Computed values

a-InGaZnO$_{4}$ (cooling rate 270 K/ps), O atom (bonded to 1 In, 1 Ga and 2 Zn at 1.92 to 2.36 Å), quenched structure 7, no defects | LAK on r2SCAN geometries (remark: such values missed their lab check; a learned potential made the glass) | quadrupole coupling C_Q of ¹⁷O: 3.38 MHz
amorphous In-Zn oxide (In:Zn = 1:1), O atom (bonded to 3 In and 1 Zn; 3.03 Å from the defect) at an O vacancy holding one H (charge +1; as H on metal; the missing O was bonded to 1 In and 3 Zn; nearest metals Zn at 1.9 Å, Zn at 2.0 Å, Zn at 2.1 Å, Zn at 2.7 Å and In at 3.0 Å) | HSE06 on r2SCAN geometries (remark: such values missed their lab check; a learned potential made the glass; includes a lasting rearrangement of the glass) | quadrupole coupling C_Q of ¹⁷O: 3.11 MHz